At the r²SCAN level, In5Ga4 (C2/m) shows an elastic tensor component C44 of 2.4 GPa, an elastic tensor component C55 of 4.7 GPa, an elastic tensor component C66 of 14.1 GPa, an elastic tensor component C15 of -0.4 GPa, an elastic tensor component C25 of -2.5 GPa and an elastic tensor component C35 of -0.1 GPa.

At the r²SCAN level, Ga4Co2Y3 (C2/m, no. 12) shows an elastic tensor component C11 of 129 GPa, an elastic tensor component C12 of 63.8 GPa, an elastic tensor component C13 of 40.4 GPa, an elastic tensor component C22 of 168 GPa, an elastic tensor component C23 of 38.3 GPa and an elastic tensor component C33 of 168 GPa.

According to r²SCAN, Y5MgS6 (C2/m) has an elastic tensor component C46 of 29.2 GPa.

At the r²SCAN level, Sc4GeAs2Se (P2/m, no. 10) shows an elastic tensor component C46 of 16.3 GPa.